Simulation summary

Task: estimate the PBE0 result for Ba23Sr6NiO30 (P1, #1) (remark: the magnetic order is undecided).
Answer: maximum atomic magnetic moment μ_max 1.57 Bohr magnetons

Q: What does r2SCAN give for VAl2Ge (I4/mmm, #139)?
A: The maximum atomic magnetic moment μ_max is 1.36 Bohr magnetons, the saturation magnetization is 0.00 T, the absolute spin polarisation at the Fermi level is 0.00 % and the energy by which FM order is favored over the best competing order is -58 meV per magnetic atom.

Task: estimate the r2SCAN result for NaU2Hf4P7 (P6_3/mmc, #194) (remark: the magnetic order is undecided).
Answer: maximum atomic magnetic moment μ_max 2.08 Bohr magnetons, saturation magnetization 0.00 T, absolute spin polarisation at the Fermi level 0.00 % and energy by which FM order is favored over the best competing order -1 meV per magnetic atom

Q: What does r2SCAN give for MgFeIr2 (P4/mmm, #123)?
A: The maximum atomic magnetic moment μ_max is 3.41 Bohr magnetons, the saturation magnetization is 0.88 T, the absolute spin polarisation at the Fermi level is 60 % and the energy by which FM order is favored over the best competing order is 9 meV per magnetic atom.

Q: What does r2SCAN+U give for NaMn2FeO6 (P63/mcm) (remark: the magnetic order is undecided)?
A: The maximum atomic magnetic moment μ_max is 3.93 Bohr magnetons, the saturation magnetization is 0.00 T and the energy by which FM order is favored over the best competing order is -43 meV per magnetic atom.

Task: estimate the r2SCAN+U result for Sr2FeTiO6 (R-3m, #166).
Answer: maximum atomic magnetic moment μ_max 3.47 Bohr magnetons, saturation magnetization 0.40 T, absolute spin polarisation at the Fermi level 17 % and energy by which FM order is favored over the best competing order 2 meV per magnetic atom

Task: estimate the r2SCAN+rVV10 result for rhombohedral ferric sulfate.
Answer: maximum atomic magnetic moment μ_max 3.98 Bohr magnetons, saturation magnetization 0.00 T and energy by which FM order is favored over the best competing order -28 meV per magnetic atom
Measurements on Fe2(SO4)3 (monoclinic, P21/c) find an ordered moment of 4.52 μB (for Fe, neutron diffraction).

Q: What does r2SCAN give for Ba4Sr5Mn8TiO27 (R3m)?
A: The maximum atomic magnetic moment μ_max is 2.40 Bohr magnetons, the saturation magnetization is 0.00 T and the energy by which FM order is favored over the best competing order is -124 meV per magnetic atom.

Task: estimate the r2SCAN+U+rVV10 result for Mn13Ge2I24 (P-3, #147) (remark: the magnetic order is undecided).
Answer: maximum atomic magnetic moment μ_max 4.62 Bohr magnetons, saturation magnetization 0.53 T and energy by which FM order is favored over the best competing order 0.0 meV per magnetic atom

Task: estimate the r2SCAN result for NaCu3Re4O12 (Im-3, #204) (remark: the magnetic order is undecided).
Answer: maximum atomic magnetic moment μ_max 1.09 Bohr magnetons, saturation magnetization 0.11 T, absolute spin polarisation at the Fermi level 100 % and energy by which FM order is favored over the best competing order -138.3 meV per magnetic atom

Task: estimate the r2SCAN result for Cu18MnIn9Ga7HfO36 (P3m1) (remark: the magnetic order is undecided).
Answer: maximum atomic magnetic moment μ_max 4.25 Bohr magnetons, saturation magnetization 0.06 T and energy by which FM order is favored over the best competing order 0.0 meV per magnetic atom

Q: What does r2SCAN give for Ni6RuZn (I4_1/amd, #141)?
A: The maximum atomic magnetic moment μ_max is 0.37 Bohr magnetons, the saturation magnetization is 0.27 T, the absolute spin polarisation at the Fermi level is 36 % and the energy by which FM order is favored over the best competing order is 9 meV per magnetic atom.

Task: estimate the r2SCAN result for Y3NpGe3 (R3c, #161) (remark: the magnetic order is undecided).
Answer: maximum atomic magnetic moment μ_max 3.68 Bohr magnetons, saturation magnetization 0.27 T, absolute spin polarisation at the Fermi level 67 % and energy by which FM order is favored over the best competing order 3.7 meV per magnetic atom

Task: estimate the r2SCAN result for Mo3ZnSi5 (I4mm, #107).
Answer: maximum atomic magnetic moment μ_max 0.20 Bohr magnetons, saturation magnetization 0.06 T and absolute spin polarisation at the Fermi level 12 %

Task: estimate the r2SCAN result for CaLaCo2N2 (P-4m2, #115).
Answer: maximum atomic magnetic moment μ_max 1.22 Bohr magnetons, saturation magnetization 0.00 T, absolute spin polarisation at the Fermi level 0.00 % and energy by which FM order is favored over the best competing order -26.5 meV per magnetic atom

Task: estimate the r2SCAN result for Ba2Ge4MoSi3O18 (Pm, #6) (remark: the magnetic order is undecided).
Answer: maximum atomic magnetic moment μ_max 0.94 Bohr magnetons and saturation magnetization 0.06 T